Calculated properties

PBE+D3(BJ) run on CuSn3O4 in P4mm finished: net magnetization = 0.10 μB/atom
DFT (LDA) run on VMnAs2Br2 in Pm finished: net magnetization = 0.30 μB/atom
DFT-r2SCAN run on AlVNa2O4 in C2/m, spins alternating (010) planes finished: net magnetization = 0.00 μB/atom
DFT-PBEsol run on MnNi6S8 in Fm-3m finished: net magnetization = 0.18 μB/atom
DFT-r2SCAN run on NiK2Ge2O6 in C2221 finished: net magnetization = 0.18 μB/atom
PBE+U run on V3SnO4F6 in Fm-3m finished: net magnetization = 0.23 μB/atom
DFT-PBE run on MnSe2 in Pa-3 (remark: not the ground state) finished: net magnetization = 0.34 μB/atom [measured: MnSe2 (P-3m1): saturation moment per atom 1.3 μB (monolayer, film, approximate, MBE-grown on GaSe-seeded GaAs)]
DFT-PBE run on WCeSr2S6 in P4/mmm, at 4 GPa (remark: doubtful) finished: net magnetization = 0.00 μB/atom
DFT-PBEsol run on Mg5Cu2O7 in C2/m finished: net magnetization = 0.09 μB/atom
WC run on TiCuAl2 in Cmmm, on the lattice of TiTaAl2 finished: net magnetization = 0.00 μB/atom
DFT-PBEsol run on HgMnTe2 in R3m, on the lattice of CdMnTe2 (remark: doubtful: the smearing may have much effect on the result) finished: net magnetization = 1.25 μB/atom
AM05 run on ordered FeSe0.25Te0.75 in P-6m2 finished: net magnetization = 0.86 μB/atom
HSEsol run on Mn2CuS4 in Fd-3m, at 1.5 GPa finished: net magnetization = 1.00 μB/atom
vdW-DF2 run on CrInO3 in R3c, +2% biaxial strain in the (10-10) plane, other dimensions held finished: net magnetization = 0.60 μB/atom
DFT (LDA) run on CoZnMn2Ge2 in P-6m2 finished: net magnetization = 0.84 μB/atom
DFT-PBE run on FeScBi2O6 in R3 finished: net magnetization = 0.50 μB/atom
DFT-PBE run on Fe2Co3Pt3 in P-4m2, +2.4% uniaxial strain along [001] finished: net magnetization = 1.51 μB/atom
DFT-PBEsol run on NiMgKO6I in P312, +3.6% biaxial strain in the (0001) plane, other dimensions held finished: net magnetization = 0.20 μB/atom
DFT-PBEsol run on VAsBr, sheet finished: net magnetization = 0.21 μB/atom
PW91 run on TaFeLaKO6 in F-43m (remark: doubtful: the cells may be in different spin or electronic states, so their differences needn't come from the stated change) finished: net magnetization = 0.22 μB/atom
SCAN run on Mn3ZnO4 in R-3m finished: net magnetization = 1.88 μB/atom
DFT-r2SCAN run on SnVS4 in P3m1, -0.75% biaxial strain in the (0001) plane finished: net magnetization = 0.17 μB/atom
r²SCAN+rVV10 run on Al4Ce in I4/mmm finished: net magnetization = 0.18 μB/atom
AM05 run on pyrophanite (MnTiO3) in R-3, -4.5% biaxial strain in the (0001) plane finished: net magnetization = 0.00 μB/atom